First-principles data

At the PBE level, monoclinic MgZn2CdO4 [Pm, #6] shows a mean electron mass of 0.16 m_e.
According to PBE, the (100) surface of Hf3TiNb2N6 [C2/m] (13.4 Å film) has a work function of 2.56 eV.
According to PBEsol, a (001) surface slab of Co2Pd (about 12 Å thick ({110} on the underlying cubic axes)) has a lattice constant a of 2.588 Å, a lattice constant b of 3.494 Å, a mean distance to the nearest neighbour of 2.469 Å and a height between the outermost atoms of 10.26 Å.
According to HSE06@PBE, a neutral B vacancy (site 1 of 3) in AlB3N2P2 [Cm] (32-atom cell) (remark: doubtful) has a calculated widest gap near the Fermi level of 0.941 eV.
At the PBE level, the (111) surface of alpha′-Ag3In [Pm-3m] (9.8 Å film) shows a work function of 4.35 eV.
According to PBE, NbMoAl10 [R-3] has a lattice constant a of 4.999 Å and a lattice constant c of 26.49 Å.
At the PBE level, iron substituting for molybdenum in orthorhombic TaMo [Cmmm, #65] (6.25% Fe) shows a density of states within about 0.4 eV of the Fermi level of 0.742 states/eV per atom, a spin polarisation near the Fermi level of 2.81 %, a net spin moment of the cell of 0.384 μB and a largest spin moment on one atom of 0.855 μB.
At the LDA level, a (100) slab of orthorhombic TiPtSi2 [Pmn2_1, #31] (5.4 Å film) shows a work function of 4.68 eV.